| crystal | space group | system | method | remark | defect formation energy [eV] |
|---|---|---|---|---|---|
| Bi4Sb2SeTe8 | - | V(Bi)⁰ defect (next to 2 Se and 4 Te) in a sheet, relative to the pure elements, supercell of 30 atoms | r2SCAN | doubtful: the cell, or its vacuum, may be too small for this result | 1.95 |
| ZnBaCl4 | Pbcn, no. 60 | V(Ba)⁰ defect, relative to the pure elements, supercell of 24 atoms | r2SCAN+D4 | doubtful: it includes the strain energy of another functional's geometry | 11.30 |